Computed values

PBEsol gives Fe substituting for Mg in MgC2 (space group P42/mnm) (1 in 16) a net spin moment of the cell of 2 μB and a largest spin moment on one atom of 1.867 μB.

AM05 predicts that a neutral Ba-on-In antisite in Ba2OsInO6 (space group Fm-3m) (40-atom cell) (remark: not the ground state; doubtful: the moment doesn't fit the electron count, so bands are partly filled on this k-mesh) has a net spin moment of the cell of 10.67 μB and a largest spin moment on one atom of 1.760 μB.

optB86b-vdW+U predicts that silver substituting for lutetium (Ag_Lu) in zircon-type LuO4V (space group I41/amd) (site fraction 1/6) (remark: doubtful: the moment doesn't fit the electron count, so bands are partly filled on this k-mesh) has a net spin moment of the cell of 1.862 μB and a largest spin moment on one atom of 0.516 μB.

PBEsol+SOC predicts that tin substituting for iron (Sn_Fe) in naquite (FeSi) (dopant: Sn, 6.25%) has a net spin moment of the cell of 2.005 μB, a largest spin moment on one atom of 0.356 μB and a largest orbital moment on one atom, in size of 0.008 μB.

r2SCAN gives a neutral hafnium vacancy defect (Vac_Hf) in Fe2Hf2Zn (space group P4/mbm) (30-atom supercell) (remark: doubtful) a net spin moment of the cell of 22.37 μB.

r2SCAN predicts that P substituting for O in AuOCl (space group R-3) (1 in 12) has a net spin moment of the cell of 1 μB and a largest spin moment on one atom of 0.308 μB.

r2SCAN+rVV10 gives a neutral potassium vacancy defect (Vac_K) (site 1 of 2) in FeKSSe (space group P2) (48-atom supercell) (remark: doubtful) a net spin moment of the cell of 0.085 μB and a largest spin moment on one atom of 3.335 μB.

PBEsol predicts that a neutral aluminum vacancy defect (Vac_Al) (site 1 of 4) in Al2InN4Sc (space group P3m1) (48-atom supercell) has a net spin moment of the cell of 3 μB and a largest spin moment on one atom of 0.386 μB.